First-principles data

r2SCAN+rVV10 run on freestanding AlN thin film with (0001) orientation and 7 cation layers derived from the wurtzite structure (P63mc), 2×2 slab, 3 OH⁻ on the positive face and 3 H⁺ on the negative face, 1 La on the Al sublattice per 33 Å² cell, in the outermost cation layer next to the OH⁻-covered face (remark: not checked against measurements; includes a lasting rearrangement of the host) finished: mean effective coordination number (ECoN) of La = 5.3, average La bond length = 2.478 Å, average q_Bader(La) = 2.14 e, average bond vector change in regions remote from the dopants = 0.00 Å